Q: What does B2GP-PLYP-D3(BJ)//ωB97X-D3(BJ) give for gaseous Ru(allyl)I (name: (allyl)iodoruthenium) (remark: the singlet is spin-contaminated, so the true gap is probably about twice this)?
A: The S–T gap E$_{singlet}$ − E$_{triplet}$ (without ZPVE) is 0.37 eV.